Calculated properties

1. LiNi2Si [Fm-3m]: WC energy of formation -0.53 eV/atom
2. SrSnO3 [C2/m]: r²SCAN energy of formation -2.36 eV/atom
3. AsMg2P3Si2 [C2]: MS1 energy of formation -0.47 eV/atom
4. Ca2CsRbSb2 [P4mm]: DFT-LDA energy of formation -0.95 eV/atom
5. SiTi3Zn2Zr3 [P-62m]: HSE energy of formation -0.35 eV/atom
6. NbRu4TaTi2 [P4/mmm]: rev-vdW-DF2 energy of formation -0.50 eV/atom
7. BiPSTe2 [P2/m]: r2SCAN+D3(BJ) energy of formation -0.06 eV/atom
8. InKSTe [Cc]: r²SCAN energy of formation -1.00 eV/atom
9. Al2GaN4Y [Cm]: vdW-DF-C09 (remark: doubtful: it includes the strain energy of another functional's geometry) energy of formation -1.35 eV/atom
10. Ge3MoSiW [Cm]: rev-vdW-DF2 (remark: doubtful: it includes the strain energy of another functional's geometry) energy of formation -0.12 eV/atom
11. BrCl2Tl [Cm]: SCAN+rVV10 energy of formation -0.81 eV/atom
12. Ge3SSe2 [C2/c]: PET-OMAD-S (machine-learned potential) energy of formation -0.25 eV/atom